DFT results

Crystal	Symmetry	Theory	Incompressibility [GPa]	experiment
hexagonal As3 B1 Ca2 Th3	P63/mcm, hexagonal	DFT (r2SCAN)	72	-
Hf3ZrNb2Al2	Pm	DFT (r2SCAN)	124	-
orthorhombic antimony telluroiodide	Pnma, orthorhombic	r²SCAN+D4	18	-
indium antimonide-IV	Cmcm, orthorhombic	r²SCAN+rVV10	43	InSb (F-43m): bulk modulus = 46.9 GPa (298 K, adiabatic)
Pt2VO6	C2/m	r²SCAN+U	184	-
alpha-zinc phosphate	-	DFT (PBEsol)	42	-
trigonal La4 Mg1 O27 W8	P-3c1, trigonal	DFT (r2SCAN)	206	-
TiNb3Al20	P312	DFT (r2SCAN)	113	-
hexagonal Pt1 Re3 Ru4	P-6m2, hexagonal	DFT (r2SCAN)	358	-
Pt8Si3B	Cm	DFT (r2SCAN)	229	-
Ti5Pt3	P63/mcm	DFT (PBEsol)	178	-
orthorhombic Ge2 Rh3	Cmcm, orthorhombic	DFT (PBEsol)	214	-